When Ba5As2OTe (P4/mmm) is calculated with PBEsol+D3(BJ) (remark: doubtful: it includes the strain energy of another functional's geometry), the E_f is -1.52 eV/atom.
We ran GGA-PBEsol on intermetallic Hf5In4Al (No. 123) and found that its mean atomic volume is 20.3 Å^3/atom.
When the yttrium chromium silicide YCr2Si2 (No. 139) is calculated with mBEEF (remark: doubtful: it includes the strain energy of another functional's geometry), the E_f is -0.51 eV/atom.
When Sr2ZrBiO6 (P21/c) is calculated with r²SCAN, the mean atomic volume is 14.8 Å^3/atom.
We ran HSE on Sn3S (Pmm2) and found that its calculated E_gap is 0.00 eV.
We ran PET-OMAD-S (machine-learned potential) on V3Mo4 (R-3) and found that its lowest Γ-point phonon frequency excluding acoustic modes (imaginary reported as negative) is 161.6 1/cm.
We ran WC on the cesium sodium manganese hydride CsNaMnH6 (No. 216) and found that its average electron effective mass is 2.72 mₑ.
We ran r²SCAN on intermetallic NbRu5NiAl5 (No. 119) and found that its mean atomic volume is 13.5 Å^3/atom.
When SbAlCl6 (No. 12) ((010)-plane biaxial strain: -0.5%) is calculated with CHGNet 0.3.0+D3(BJ) (machine-learned potential), the strain energy is 0.067 meV per atom and the ⟨σ_∥⟩ (tension positive) is -0.071 GPa.
We ran GGA-PBEsol on intermetallic Hf3V2In3 (No. 71) and found that its E_f is -0.02 eV/atom.
We ran HSE on Ti2Fe2RhPdAl2 (No. 115) (remark: doubtful) and found that its magnetic moment per atom is 0.12 μB/atom.
When intermetallic MgZrZn (No. 129) is calculated with PET-MAD-S 1.6 (machine-learned potential) (remark: doubtful: it relaxed to a cell whose proportions differ from the given one's by over 8%), the mean atomic volume is 19.7 Å^3/atom.